an extra Co atom in amorphous Nb2O5, charge +3, mean over cells' lowest sites by r²SCAN (remark: this method missed its lab check; a learned potential made the glass) -> dNN of Co 1.79 Å
additional cobalt atom in the amorphous La2O3 matrix, defect charge +2, energetically preferred site of each cell, arithmetic mean over cells by r²SCAN (remark: this method missed its lab check; a learned potential made the glass) -> dNN of Co 1.84 Å